Simulation summary

Q: What does HSE06 on r2SCAN geometries give for an O atom (neighbours Ga at 1.82 Å (which has 4 O), Zn at 1.93 Å (4 O), In at 2.11 Å (4 O); 2.73 Å from the defect) at an O vacancy (charge +1; the missing O was bonded to 1 In and 3 Zn; nearest metals In at 1.8 Å, Zn at 2.2 Å, Zn at 2.4 Å, Zn at 2.5 Å and Ga at 3.5 Å) in InGaZnO4 (amorphous, quench rate = 270 K/ps) (remark: a learned potential made the glass; it may ionize in a larger cell; this form is never the stable one in HSE06)?
A: The site-projected s spin magnetisation (PAW sphere) is 0.010 electrons and the np↑ − np↓ within the atomic PAW sphere is 0.051 electrons.